Q: What does DFT-LDA give for SrZrSb (I4/mmm)?
A: The DOS near EF (about ±0.2 eV) is 0.984 states/eV per atom.

Task: estimate the r2SCAN+rVV10 result for Cr₂In (I4/mmm).
Answer: DOS near EF (about ±0.2 eV) 0.767 states/eV per atom and average vF 3.377 10⁵ m/s

Task: estimate the HLE17 result for D019 Ni₃In.
Answer: DOS near EF (about ±0.2 eV) 1.120 states/eV per atom, degree of spin polarisation around EF -23.38 % and maximum spin magnetic moment on a single atom 0.056 Bohr magnetons

Q: What does SCAN+rVV10 give for Sc₂ZrGaC (P4/mmm)?
A: The DOS near EF (about ±0.2 eV) is 0.375 states/eV per atom.

Task: estimate the PBEsol+D3(BJ) result for AgIn₃ (P4/mmm) (remark: doubtful).
Answer: DOS near EF (about ±0.2 eV) 0.349 states/eV per atom

Q: What does DFT (PBEsol) give for Cu₃AsTe₂Se₂ (C2) (ε_[001] = +3%, uniaxial)?
A: The DOS near EF (about ±0.2 eV) is 0.372 states/eV per atom, the total energy per atom referenced to zero strain is 2.585 meV per atom and the tension-positive uniaxial stress is 1.210 GPa.

Q: What does WC give for NbIrRhPt (Pmmm)?
A: The DOS near EF (about ±0.2 eV) is 0.602 states/eV per atom and the average vF is 4.189 10⁵ m/s.

Task: estimate the WC result for Ti₂TaSi₂ (P4/mbm).
Answer: DOS near EF (about ±0.2 eV) 0.451 states/eV per atom

Task: estimate the OFR2 result for Cr5Ta (P6/mmm).
Answer: DOS near EF (about ±0.2 eV) 0.841 states/eV per atom

Task: estimate the LAK result for Ti₄PAsBiSb (P2/m) (+3% biaxial strain parallel to (001)).
Answer: DOS near EF (about ±0.2 eV) 0.605 states/eV per atom

Task: estimate the HSE06 hybrid DFT result for L21 MnRh₂Sb.
Answer: DOS near EF (about ±0.2 eV) 0.194 states/eV per atom, degree of spin polarisation around EF 79.23 % and maximum spin magnetic moment on a single atom 4.339 Bohr magnetons

Q: What does DFT (PBEsol) give for dimolybdenum carbide (Mo₂C) (P-3m1)?
A: The DOS near EF (about ±0.2 eV) is 0.472 states/eV per atom and the average vF is 6.392 10⁵ m/s.

Q: What does SCAN give for Sr3ZnN (Pm-3m)?
A: The DOS near EF (about ±0.2 eV) is 0.678 states/eV per atom.

Q: What does GAM give for Ca₂RhAgGa (Imm2) (constrained to the Ca₂RhCuGa lattice)?
A: The DOS near EF (about ±0.2 eV) is 0.550 states/eV per atom.

Task: estimate the rev-vdW-DF2 result for SnSiGe2 (R3m) (+3% biaxial strain in the (0001) plane, other dimensions held).
Answer: DOS near EF (about ±0.2 eV) 0.078 states/eV per atom, total energy per atom referenced to zero strain 18.94 meV per atom and average of the two in-plane principal stresses (tension taken as positive) 3.681 GPa

Task: estimate the optB88-vdW result for Cu₂In (Cmcm).
Answer: DOS near EF (about ±0.2 eV) 0.279 states/eV per atom

Q: What does r2SCAN meta-GGA give for Ni₃Co₂Cu (P-3m1)?
A: The DOS near EF (about ±0.2 eV) is 1.005 states/eV per atom, the degree of spin polarisation around EF is -68.99 % and the maximum spin magnetic moment on a single atom is 2.095 Bohr magnetons.

Q: What does AM05 give for NiAs-type scandium monotelluride (ε_[1-100] = +2%, uniaxial)?
A: The DOS near EF (about ±0.2 eV) is 0.864 states/eV per atom.

Q: What does r2SCAN meta-GGA give for Sc₃CuIn₂Al₃ (P-62m)?
A: The DOS near EF (about ±0.2 eV) is 0.484 states/eV per atom.

Q: What does DFT (PBEsol) give for NiAs-type titanium arsenide (under +3% shear between [11-20] and [1-100])?
A: The DOS near EF (about ±0.2 eV) is 0.791 states/eV per atom, the average vF is 3.012 10⁵ m/s, the free-carrier plasma energy averaged over all directions is 3.411 eV, the direction-averaged ρλ is 13.25 10⁻¹⁶ Ω m², the total energy per atom referenced to zero strain is 2.560 meV per atom and the shear stress is 1.616 GPa.

Q: What does r2SCAN meta-GGA give for Ru₇Pd (Im-3m)?
A: The DOS near EF (about ±0.2 eV) is 1.905 states/eV per atom.

Task: estimate the HSE06+D3(BJ) result for Sc₂CH₂ (P-3m1).
Answer: DOS near EF (about ±0.2 eV) 0.083 states/eV per atom, Voigt–Reuss–Hill shear modulus 101.0 GPa, aggregate Young's modulus Y (VRH) 241.9 GPa, single-crystal elastic constant C11 289.4 GPa, single-crystal elastic constant C12 66.00 GPa and single-crystal elastic constant C13 63.75 GPa

Task: estimate the r2SCAN+SOC result for tetrapalladium sulfide (Pd₄S) (P-42₁c) (ε_[100] = +2.4%, uniaxial).
Answer: DOS near EF (about ±0.2 eV) 0.521 states/eV per atom, total energy per atom referenced to zero strain 3.462 meV per atom and tension-positive uniaxial stress 3.144 GPa

Task: estimate the r2SCAN meta-GGA result for Fe₂CuAl₃ (P4/mmm) (uniaxially strained by +1.5% along [110], zero transverse strain) (remark: doubtful: the cells may be in different spin or electronic states, so their differences needn't come from the stated change).
Answer: DOS near EF (about ±0.2 eV) 0.700 states/eV per atom, degree of spin polarisation around EF -59.82 %, maximum spin magnetic moment on a single atom 1.945 Bohr magnetons, total energy per atom referenced to zero strain 13.72 meV per atom and tension-positive uniaxial stress -4.848 GPa

Task: estimate the r2SCAN+SOC result for TiAl3-type TaPd₃ (ε_[100] = +1.2%, uniaxial).
Answer: DOS near EF (about ±0.2 eV) 0.339 states/eV per atom, average vF 5.495 10⁵ m/s, total energy per atom referenced to zero strain 1.073 meV per atom and tension-positive uniaxial stress 1.875 GPa

Task: estimate the r2SCAN-L result for TiVWSi₆ (Fmm2).
Answer: DOS near EF (about ±0.2 eV) 0.298 states/eV per atom

Task: estimate the DFT (PBEsol) result for Zr2CuAs4 (P-4m2) (-1.5% biaxial strain in the (001) plane).
Answer: DOS near EF (about ±0.2 eV) 0.250 states/eV per atom, total energy per atom referenced to zero strain 4.576 meV per atom and average of the two in-plane principal stresses (tension taken as positive) -2.664 GPa

Task: estimate the HSE06 hybrid DFT result for MgLuY (I4mm) (remark: doubtful: the average over energy may be far from the value at the Fermi level itself, and can even change the other way).
Answer: DOS near EF (about ±0.2 eV) 0.786 states/eV per atom

Q: What does optB88-vdW give for V₄GaGe (P4/mmm)?
A: The DOS near EF (about ±0.2 eV) is 0.774 states/eV per atom.

Q: What does DFT (PBEsol) give for TaW3C2N2 (P3m1)?
A: The DOS near EF (about ±0.2 eV) is 0.311 states/eV per atom, the Voigt–Reuss–Hill shear modulus is 242.0 GPa, the aggregate Young's modulus Y (VRH) is 600.1 GPa, the single-crystal elastic constant C11 is 623.7 GPa, the single-crystal elastic constant C12 is 258.7 GPa and the single-crystal elastic constant C13 is 214.8 GPa.

Q: What does DFT (PBEsol) give for Lu₃Sb₂S (P-3m1)?
A: The DOS near EF (about ±0.2 eV) is 0.261 states/eV per atom, the Voigt–Reuss–Hill shear modulus is 46.60 GPa, the aggregate Young's modulus Y (VRH) is 116.3 GPa, the single-crystal elastic constant C11 is 129.2 GPa, the single-crystal elastic constant C12 is 37.23 GPa and the single-crystal elastic constant C13 is 59.67 GPa.

Q: What does r2SCAN meta-GGA give for C₃Si₂ (I4₁/amd)?
A: The DOS near EF (about ±0.2 eV) is 0.124 states/eV per atom.